Calculated properties

mBJ predicts that trigonal CuBaO6I (No. 149) has a largest on-site spin moment of 1.104 μ_B.
MACE-MPA-0 (machine-learned potential) predicts that rhombohedral AlYCO (No. 166) has a formation energy from the elements of -1.70 eV per atom.